Calculated properties

TaVMo2 [Cmmm] was studied in optPBE-vdW, where its mean density of states in a window of roughly ±0.2 eV centred on E_F equals 0.804 states/eV per atom and its average Fermi velocity equals 5.145 10⁵ m/s.

Within DFT-LDA, Fe5Ga [C2/m] (+1.6% uniaxial strain along [010]) is found to have a mean density of states in a window of roughly ±0.2 eV centred on E_F of 0.619 states/eV per atom, an electron spin polarization in an energy window around E_F of 1.16 % and a largest single-site spin moment (m_max) of 2.319 μB.